We ran r²SCAN with semicore states on an O atom (bonded to 2 In and 2 Zn at 1.90 to 2.21 Å) in low-density amorphous InGaZnO$_{4}$ (5.53 g/cm³) (pristine, quenched model 2) (remark: such values missed their lab check; a learned potential made the glass) and found that its quadrupole coupling C_Q of ¹⁷O is -1.35 MHz.
We ran DFT-r2SCAN on an O atom (bonded to 1 In, 1 Ga and 1 Zn; 2.60 Å from the defect) at interstitial H (charge -1; as a hydroxyl; nearest metals Zn at 2.4 Å, Ga at 2.5 Å, Zn at 2.6 Å, In at 2.8 Å and In at 3.0 Å) in a-InGaZnO (In:Ga:Zn = 5:1:6) (remark: such values missed their lab check; a learned potential made the glass; it may ionize in a larger cell; metals trap two of the electrons, and in HSE06 such forms are almost never as stable as charge +1) and found that its quadrupole coupling C_Q of ¹⁷O is 3.53 MHz and its field-gradient asymmetry η is 0.24.
When an O atom (bonded to 4 Zn; 2.79 Å from the defect) at an O vacancy holding one H (charge -1; as H on metal; the missing O was bonded to 1 In, 1 Ga and 2 Zn; nearest metals In at 1.7 Å, In at 2.1 Å, Zn at 2.2 Å, Ga at 2.7 Å and Zn at 3.2 Å) in a-InGaZnO (In:Ga:Zn = 1:1:2) is calculated with LAK on r²SCAN geometries (remark: such values missed their lab check; a learned potential made the glass; metals trap two of the electrons, and in HSE06 such forms are almost never as stable as charge +1; includes a lasting rearrangement of the glass), the quadrupole coupling C_Q of ¹⁷O is -1.27 MHz.
We ran r²SCAN with semicore states on an O atom (bonded to 1 In and 3 Zn at 1.95 to 2.48 Å) in amorphous In-Zn oxide (In:Zn = 1:1) (defect-free, quenched sample 4) (remark: such values missed their lab check; a learned potential made the glass; the sign means little, as η is near 1) and found that its quadrupole coupling C_Q of ¹⁷O is 4.19 MHz.
We ran LAK on r²SCAN geometries on an O atom (bonded to 3 In and 1 Zn; 3.58 Å from the defect) at interstitial H (charge -1; as a hydroxyl; nearest metals Zn at 2.5 Å, Ga at 2.5 Å, Zn at 2.5 Å, In at 2.6 Å and In at 2.8 Å) in amorphous In-Ga-Zn oxide (In:Ga:Zn = 3:1:1) (remark: such values missed their lab check; a learned potential made the glass; it may ionize in a larger cell; metals trap two of the electrons, and in HSE06 such forms are almost never as stable as charge +1; includes a lasting rearrangement of the glass; the sign means little, as η is near 1) and found that its quadrupole coupling C_Q of ¹⁷O is -2.28 MHz.
We ran HSE06 on r²SCAN geometries on an O atom (bonded to 4 In at 2.03 to 2.31 Å) in amorphous form of In$_{2}$O$_{3}$ (pristine, quenched model 2) (remark: such values missed their lab check; a learned potential made the glass) and found that its quadrupole coupling C_Q of ¹⁷O is 2.09 MHz.
When an O atom (bonded to 1 In and 2 Ga; 3.20 Å from the defect) at an O vacancy holding two H (charge 0; as two H on metals; the missing O was bonded to 1 In and 2 Ga; nearest metals Ga at 1.9 Å, Ga at 2.0 Å, In at 2.2 Å, In at 3.2 Å and Ga at 3.2 Å) in a-InGaO (In:Ga = 1:1) is calculated with DFT-r2SCAN (remark: such values missed their lab check; a learned potential made the glass), the quadrupole coupling C_Q of ¹⁷O is 4.39 MHz and the field-gradient asymmetry η is 0.73.
We ran DFT-r2SCAN on an O atom (bonded to 1 In, 1 Ga and 1 Zn at 1.86 to 2.14 Å) in amorphous In-Ga-Zn oxide (In:Ga:Zn = 1:3:2) (defect-free, quenched sample 5) (remark: such values missed their lab check; a learned potential made the glass) and found that its quadrupole coupling C_Q of ¹⁷O is 5.41 MHz and its field-gradient asymmetry η is 0.49.
We ran DFT-r2SCAN on an O atom (bonded to 3 In at 2.07 to 2.17 Å) in a-InGaO (In:Ga = 3:1) (pristine, quenched model 4) (remark: such values missed their lab check; a learned potential made the glass) and found that its quadrupole coupling C_Q of ¹⁷O is 5.00 MHz and its field-gradient asymmetry η is 0.89.
We ran LAK on r²SCAN geometries on an O atom (bonded to 1 Ga and 2 Zn; 3.04 Å from the defect) at an O vacancy holding two H (charge +2; as one H on metal and a hydroxyl; the missing O was bonded to 2 Ga and 1 Zn; nearest metals Ga at 1.8 Å, Ga at 1.9 Å, Zn at 2.1 Å, Ga at 2.5 Å and Ga at 3.7 Å) in a-InGaZnO (In:Ga:Zn = 2:1:1) (remark: such values missed their lab check; a learned potential made the glass) and found that its quadrupole coupling C_Q of ¹⁷O is 5.03 MHz.
We ran LAK on r²SCAN geometries on an O atom (bonded to 2 Ga and 1 Zn; 2.73 Å from the defect) at an O vacancy holding one H (charge +1; as H on metal; the missing O was bonded to 2 Ga and 2 Zn; nearest metals Ga at 1.8 Å, Ga at 2.3 Å, Zn at 2.3 Å, Zn at 2.5 Å and Zn at 3.2 Å) in a-InGaZnO (In:Ga:Zn = 1:3:6) (remark: such values missed their lab check; a learned potential made the glass) and found that its quadrupole coupling C_Q of ¹⁷O is 4.50 MHz.
We ran LAK on r²SCAN geometries on an O atom (bonded to 2 In and 1 Zn; to 1 In and 3 Zn without the defect; 2.18 Å from the defect) at an O vacancy (charge +2; the missing O was bonded to 3 In; nearest metals In at 2.1 Å, In at 2.3 Å, In at 2.9 Å, Zn at 2.9 Å and Zn at 3.1 Å) in a-InZnO (In:Zn = 1:5) (remark: such values missed their lab check; a learned potential made the glass; includes a lasting rearrangement of the glass) and found that its quadrupole coupling C_Q of ¹⁷O is 4.92 MHz.
We ran LAK on r²SCAN geometries on an O atom (bonded to 1 In and 3 Zn; 3.76 Å from the defect) at an O vacancy (charge +2; the missing O was bonded to 3 In and 1 Zn; nearest metals In at 2.0 Å, In at 2.2 Å, In at 2.6 Å, Zn at 2.8 Å and Zn at 2.9 Å) in a-InZnO (In:Zn = 1:3) (remark: such values missed their lab check; a learned potential made the glass; includes a lasting rearrangement of the glass) and found that its quadrupole coupling C_Q of ¹⁷O is -2.70 MHz.
When an O atom (bonded to 2 In, 1 Ga and 1 Zn; 2.67 Å from the defect) at an O vacancy holding one H (charge -1; as H on metal; the missing O was bonded to 3 In; nearest metals In at 2.1 Å, In at 2.1 Å, In at 2.2 Å, Ga at 3.3 Å and In at 3.3 Å) in a-InGaZnO (In:Ga:Zn = 2:1:2) is calculated with HSE06 on r²SCAN geometries (remark: such values missed their lab check; a learned potential made the glass; metals trap two of the electrons, and in HSE06 such forms are almost never as stable as charge +1), the quadrupole coupling C_Q of ¹⁷O is -2.92 MHz.
We ran DFT-r2SCAN on an O atom (bonded to 1 In, 1 Ga and 2 Zn; 3.61 Å from the defect) at interstitial H (charge -1; as H on metal; nearest metals Zn at 1.8 Å, In at 1.9 Å, Ga at 2.9 Å, Zn at 3.1 Å and In at 3.1 Å) in a-InGaZnO (In:Ga:Zn = 3:2:1) (remark: such values missed their lab check; a learned potential made the glass; usually not the lowest form at this charge) and found that its quadrupole coupling C_Q of ¹⁷O is -2.10 MHz and its field-gradient asymmetry η is 0.09.
When an O atom (bonded to 4 In; 2.93 Å from the defect) at an O vacancy (charge 0; the missing O was bonded to 2 In, 1 Ga and 1 Zn; nearest metals Ga at 1.7 Å, Zn at 1.7 Å, In at 2.5 Å, In at 3.0 Å and Ga at 3.5 Å) in a-InGaZnO (In:Ga:Zn = 5:1:3) is calculated with DFT-r2SCAN (remark: such values missed their lab check; a learned potential made the glass), the quadrupole coupling C_Q of ¹⁷O is 1.94 MHz and the field-gradient asymmetry η is 0.68.
When an O atom (bonded to 2 Ga and 1 Zn at 1.80 to 1.93 Å) in amorphous Ga-Zn oxide (Ga:Zn = 2:1) (defect-free, quenched sample 2) is calculated with DFT-r2SCAN (remark: such values missed their lab check; a learned potential made the glass), the quadrupole coupling C_Q of ¹⁷O is 5.47 MHz and the field-gradient asymmetry η is 0.30.